Formula	Space group	Method	Remark	Bulk modulus [GPa]
SiSSe	P3m1	PBE+D3(BJ)	-	45
vanadium chromium aluminum oxide (VCr2AlO6)	R3	DFT (PBE)	not the ground state	218
CoNiGeSi	Pmm2	SevenNet-l3i5 (machine-learned potential)	-	166
L12 TiZn3	Pm-3m	DFT (PBEsol)	-	114